Task: estimate the MS-B86bl result for the scandium indium gallium nitride Sc3In3GaN7 (R3m, rhombohedral) (remark: doubtful: it includes the strain energy of another functional's geometry).
Answer: formation energy from the elements -0.6 eV/atom

Q: What does RPA@r²SCAN give for SrNiCu2 (R3m)?
A: The formation energy from the elements is 0.0 eV/atom.

Q: What does WC give for MnCaSiCO6 (R3, rhombohedral) (remark: doubtful: it includes the strain energy of another functional's geometry)?
A: The formation energy from the elements is -2.0 eV/atom.

Q: What does r²SCAN give for BaSbAs (P21/m)?
A: The formation energy from the elements is -1.0 eV/atom.

Task: estimate the PBEsol result for the Rh-In compound Rh7In (Fm-3m, cubic).
Answer: formation energy from the elements -0.1 eV/atom

Q: What does MACE-MPA-0 (machine-learned potential) give for the magnesium cadmium tin oxide MgCdSn2O6 (R3, rhombohedral)?
A: The formation energy from the elements is -1.9 eV/atom.

Q: What does r²SCAN+rVV10+SOC give for barium hexafluorotitanate (BaTiF6) (Fm-3m, cubic)?
A: The formation energy from the elements is -3.9 eV/atom.

Q: What does PET-OMat-S (machine-learned potential) give for La2TeSeH2 (P-6m2, hexagonal)?
A: The formation energy from the elements is -1.4 eV/atom.

Task: estimate the HSE06 result for Ga2InBN4 (Pm, monoclinic).
Answer: formation energy from the elements -0.2 eV/atom

Task: estimate the PBEsol result for the potassium sodium gold selenide KNaAu2Se2 (Amm2, orthorhombic).
Answer: formation energy from the elements -0.6 eV/atom

Q: What does PET-OMAD-S (machine-learned potential) give for ordered InP0.4As0.6 (Cm, monoclinic)?
A: The formation energy from the elements is -0.2 eV/atom.

Task: estimate the PBEsol result for Ca2Ge2PAs3 (C2, monoclinic).
Answer: formation energy from the elements -0.5 eV/atom

Task: estimate the r²SCAN result for the vanadium copper rhenium arsenide V4CuRe3As4 (I4mm, tetragonal).
Answer: formation energy from the elements -0.1 eV/atom

Q: What does r²SCAN+SOC give for Cd3HgMg2S3Te3 (P31m, trigonal)?
A: The formation energy from the elements is -0.8 eV/atom.

Task: estimate the LAK result for the Zn-Ni-Ga compound ZnNi2Ga (P4/mmm, tetragonal) (remark: doubtful: it includes the strain energy of another functional's geometry).
Answer: formation energy from the elements -0.3 eV/atom

Task: estimate the PET-OMAD-S (machine-learned potential) result for the magnesium aluminum indium selenide MgAlInSe4 (Imma, orthorhombic).
Answer: formation energy from the elements -0.8 eV/atom